- cubic In2O3, Pb(In) defect, C2 site of the In sublattice, net charge +1, 1x10^20 defects per cm^3, ignoring scattering by free electrons and holes: HSE06 (partly with r2SCAN force constants) + T-matrix and Boltzmann transport (remark: the same calculation in r2SCAN missed its lab check on dopants that give free carriers; the defect's scattering is probably a little low) lattice thermal conductivity at 200 K 19.4 W/(m K), lattice thermal conductivity at 400 K 8.77 W/(m K), lattice thermal conductivity at 600 K 5.97 W/(m K)
- MgO (Fm-3m), Zr(Mg) defect, q = +1, S = 1/2, n_def = 1 × 10²⁰ cm⁻³, no scattering by free electrons or holes: HSE06 (partly with r2SCAN force constants) + T-matrix and Boltzmann transport (remark: the same calculation in r2SCAN missed its lab check on dopants that give free carriers; the defect's scattering is probably a little low; leaves out scattering by the defect's spin or reorientation) lattice thermal conductivity at 200 K 57.8 W/(m K), lattice thermal conductivity at 400 K 30.7 W/(m K), lattice thermal conductivity at 600 K 20.5 W/(m K)
- alpha-Al2O3 (R-3c), Zr(Al) defect, charge q = 0, spin moment 1 μB, n_def = 1×10²⁰ cm⁻³, orientationally averaged: PBEsol (partly with r2SCAN force constants) + T-matrix and Boltzmann transport (remark: the same calculation in r2SCAN missed its lab check; leaves out scattering by the defect's spin or reorientation; sensitive to a small gap between the defect's levels) lattice thermal conductivity at 200 K 39.6 W/(m K), lattice thermal conductivity at 400 K 19.2 W/(m K), lattice thermal conductivity at 600 K 13.3 W/(m K)
- monoclinic HfO2 (P21/c), interstitial As, charge +3, no free-carrier scattering, 1e20 defects/cm³, averaged over directions: PBEsol (partly with r2SCAN force constants) + T-matrix and Boltzmann transport (remark: the same calculation in r2SCAN missed its lab check on dopants that give free carriers; the defect's scattering is probably a little low; the host's anharmonic force constants fit less well than usual) lattice thermal conductivity at 200 K 13.5 W/(m K), lattice thermal conductivity at 400 K 7.50 W/(m K), lattice thermal conductivity at 600 K 5.41 W/(m K)
- β-SiC, Y(Si) defect, 1 × 10^20 defects per cm^3, each with charge +1 and 2 unpaired electrons, no phonon scattering by free carriers: HSE06 (partly with r2SCAN force constants) + T-matrix and Boltzmann transport (remark: the same calculation in r2SCAN missed its lab check on dopants that give free carriers; the defect's scattering is probably a little low; leaves out scattering by the defect's spin or reorientation; may not be converged in the phonon mesh; from a small supercell, whose images affect the defect strongly) lattice thermal conductivity at 200 K 209 W/(m K), lattice thermal conductivity at 400 K 145 W/(m K), lattice thermal conductivity at 600 K 112 W/(m K)
- cubic AlSb, Mg(i) defect, charge +2, defect conc. 1E20 cm-3, w/o free-carrier scattering: r2SCAN + T-matrix and Boltzmann transport (remark: this method missed its lab check on dopants that give free carriers; the defect's scattering is probably a little low) lattice thermal conductivity at 200 K 52.4 W/(m K), lattice thermal conductivity at 400 K 28.4 W/(m K), lattice thermal conductivity at 600 K 19.2 W/(m K)
- corundum-type Ga2O3, Si(i) defect, +4 charge state, 1 × 10²⁰ defects per cm³, excluding scattering by free carriers, isotropic average: r2SCAN + T-matrix and Boltzmann transport (remark: this method missed its lab check on dopants that give free carriers; the defect's scattering is probably a little low) lattice thermal conductivity at 200 K 17.3 W/(m K), lattice thermal conductivity at 400 K 9.19 W/(m K), lattice thermal conductivity at 600 K 6.45 W/(m K)
- beta-Si3N4, Fe(i) defect, neutral charge state, spin moment 2 μB, defect density 1×10²⁰ cm⁻³, orientationally averaged: PBEsol (partly with r2SCAN force constants) + T-matrix and Boltzmann transport (remark: the same calculation in r2SCAN missed its lab check; leaves out scattering by the defect's spin or reorientation; may not be converged in the phonon mesh; this method makes the pure crystal's conductivity far too high; rough, as an atom is too loosely held to be harmonic) lattice thermal conductivity at 200 K 134 W/(m K), lattice thermal conductivity at 400 K 73.7 W/(m K), lattice thermal conductivity at 600 K 50.2 W/(m K)
- cubic diamond (C), Mo(C) defect, q = +2, Mo relaxed off-site, no electron–phonon scattering, defect density 1e20 cm⁻³: r2SCAN + T-matrix and Boltzmann transport (remark: this method missed its lab check on dopants that give free carriers) lattice thermal conductivity at 200 K 663 W/(m K), lattice thermal conductivity at 400 K 351 W/(m K), lattice thermal conductivity at 600 K 319 W/(m K)
- zinc-blende ZnTe, In(Zn) defect, charge +1, defect conc. 1E20 cm-3, w/o free-carrier scattering: PBEsol (partly with r2SCAN force constants) + T-matrix and Boltzmann transport (remark: the same calculation in r2SCAN missed its lab check on dopants that give free carriers; the defect's scattering is probably a little low; the change in the bonds probably reaches beyond the atoms calculated) lattice thermal conductivity at 200 K 27.5 W/(m K), lattice thermal conductivity at 400 K 13.0 W/(m K), lattice thermal conductivity at 600 K 7.87 W/(m K)
- diamond-cubic Ge, Te(Ge) defect, q = +1, S = 1/2, n_def = 1 × 10²⁰ cm⁻³, no scattering by free electrons or holes: HSE06 (partly with r2SCAN force constants) + T-matrix and Boltzmann transport (remark: the same calculation in r2SCAN missed its lab check on dopants that give free carriers; leaves out scattering by the defect's spin or reorientation; from a small supercell, whose images affect the defect strongly) lattice thermal conductivity at 200 K 56.1 W/(m K), lattice thermal conductivity at 400 K 31.7 W/(m K), lattice thermal conductivity at 600 K 22.3 W/(m K)
- zinc-blende BP (F-43m), As(i) defect, charge +1, defect conc. 1E20 cm-3, w/o free-carrier scattering: PBEsol (partly with r2SCAN force constants) + T-matrix and Boltzmann transport (remark: the same calculation in r2SCAN missed its lab check on dopants that give free carriers; from a small supercell, whose images affect the defect strongly) lattice thermal conductivity at 200 K 186 W/(m K), lattice thermal conductivity at 400 K 96.9 W/(m K), lattice thermal conductivity at 600 K 71.4 W/(m K)